Computed values

Crystal; Space group; Case; Functional; Remark; Result
Au₂InMg₃; Pmc2₁, orthorhombic; Sn substitutional on In (Sn_In), 1 in every 4 substituted; HSE; -; near-Fermi-level density of states (DOS, window half-width ≈ 0.4 eV) 0.242 states/eV per atom
Br₂Sr₂Te(112̄0) surface; P3̄m1, trigonal; thickness t = 7.1 Å; WC; doubtful: it includes the strain energy of another functional's geometry; surface formation energy 0.46 J/m^2
AgAl₃Cu₃; R3m, rhombohedral; Sn substitutional on Al (Sn_Al) (next to 3 Ag and 9 Al), dopant: Sn, 16.7%; MS-B86bl; -; near-Fermi-level density of states (DOS, window half-width ≈ 0.4 eV) 0.315 states/eV per atom
Ba6ZrS8; Fm-3m; neutral S vacancy (6-fold site), 30-atom cell, from the pure elements; MS1; doubtful: it includes the strain energy of another functional's geometry; defect formation energy 5.01 eV
BiBrClO₈Sb₄Y; I4mm, tetragonal; -; HSE; -; electron effective mass 0.28 m₀
ScNbGe; P4/nmm; -; AM05; -; cell volume per atom 18.5 Å³ per atom
MgNiP; P4/nmm; Al substituting for Mg, 1 in 16; PET-MAD-S 1.6 (machine-learned potential); -; substitution energy E_sub 0.63 eV
EuGa(001) surface; C2/m, monoclinic; thickness t = 5.2 Å; HISS; doubtful: it includes the strain energy of another functional's geometry; surface formation energy 0.50 J/m^2
Co₅Ga₆Ni(010) surface; Cmmm, orthorhombic; thickness t = 6.0 Å; HSE; doubtful; workfunction 4.62 eV
As₂K₃Na₂Rb; P3m1, trigonal; -; HSE; -; cell volume per atom 33.6 Å³ per atom
CuPdZn₂; Fm3̄m, cubic; neutral antisite Pd on the Zn sublattice (Pd_Zn), 32-atom simulation cell; r²SCAN; -; "mean outward displacement of first-shell atoms from the defect site 0.075 Å; maximum host-atom displacement 0.111 Å"
AgAu₂; Pnma, orthorhombic; neutral antisite Au on the Ag sublattice (Au_Ag), Au-rich limit, 24-atom supercell; HSE; doubtful: it includes the strain energy of another functional's geometry; defect formation energy -0.04 eV